Compound & Symmetry & System & Functional & Formation enthalpy [eV] \\
\hline
Ba3GeO5 & I4/mcm & neutral vacancy on the O sublattice (VO), O-rich & r²SCAN & 4.2 \\
Ag2GaAlS4 & I-4 & neutral vacancy on the Al sublattice (VAl), Al-rich & r²SCAN & 6.0 \\